Calculated properties

BaSrGeS4 in P21/m was studied in r2SCAN, where its Ge–neighbour distance averaged over the 4 closest atoms equals 2.208 Å.

GeC2N4 in #224 was studied in HSE06 (remark: doubtful: two programs disagree under PBEsol), where its Ge–neighbour distance averaged over the 4 closest atoms equals 1.765 Å.

Within r2SCAN, SnGe4Si in #8 is found to have a Ge–neighbour distance averaged over the 4 closest atoms of 2.488 Å.

Within r²SCAN+rVV10, PdGeSe3 in #12 is found to have a Ge–neighbour distance averaged over the 4 closest atoms of 2.376 Å.

Os2SiGe in #4 was studied in HSE06, where its Ge–neighbour distance averaged over the 4 closest atoms equals 2.454 Å and its Si–neighbour distance averaged over the 4 closest atoms equals 2.405 Å.

Hg4Sn2SiGeAs8 in #38 was studied in r2SCAN, where its Ge–neighbour distance averaged over the 4 closest atoms equals 2.468 Å.

Cu4SiGeTe6 in #8 was studied in r2SCAN, where its Ge–neighbour distance averaged over the 4 closest atoms equals 2.671 Å and its Si–neighbour distance averaged over the 4 closest atoms equals 2.577 Å.

Si6CGe5 in #5 was studied in r2SCAN, where its Ge–neighbour distance averaged over the 4 closest atoms equals 2.389 Å.

Cu4Zn2Ge2SeS3Te4 in Cm was studied in r2SCAN, where its Ge–neighbour distance averaged over the 4 closest atoms equals 2.472 Å.

Within r2SCAN, Zn2Sn2SiGeO10 in #5 is found to have a Ge–neighbour distance averaged over the 4 closest atoms of 1.756 Å and a Si–neighbour distance averaged over the 4 closest atoms of 1.644 Å.